First-principles data

When a two-dimensional (2D) nanosheet of Bi1 Sb1 Se1 Te2 (C2/m) (2 monolayers) is calculated with HSE06@PBE, the calculated band gap is 0.70 eV. When a two-dimensional (2D) nanosheet of beta-gallium selenide (P6<sub>3</sub>/mmc) (2 monolayers) is calculated with LDA, the hole mass (harmonic mean over directions) is 2.026 m_e.